First-principles data

Formula & Space group & System & Functional & Valence band maximum below the vacuum level [eV] \\
\hline
TiSnS$_3$Se (1 1 0) surface & Imm2, orthorhombic & 10.1 Å film & optB88-vdW & 5.98 \\